- C12H12Cu2O4S4 (No. 14): r2SCAN + spin-orbit coupling r2SCAN gap with SOC 1.70 eV
- HoNiP (P63/mmc): DFT-r2SCAN per-atom electron population of the occupied Ho(5d) states 2.2, per-atom electron population of the occupied Ni(3d) states 8.9, occupied Ni 3d band center relative to the Fermi level -2.11 eV, per-atom electron population of the occupied P(3p) states 3.9, occupied P 3p band center relative to the Fermi level -4.00 eV
- ScMg14Ag (P4/mmm): DFT-r2SCAN imaginary part of the interband dielectric function at 0.5 eV 184, imaginary part of the interband dielectric function at 0.75 eV 115, imaginary part of the interband dielectric function at 1 eV 68, imaginary part of the interband dielectric function at 1.25 eV 47, imaginary part of the interband dielectric function at 1.5 eV 32, imaginary part of the interband dielectric function at 2 eV 16
- Pt2AgGe4 (No. 12): DFT-r2SCAN nearest-neighbour bond length d(Pt–Ge) 2.52 Å, nearest-neighbour bond length d(Pt–Ag) 2.73 Å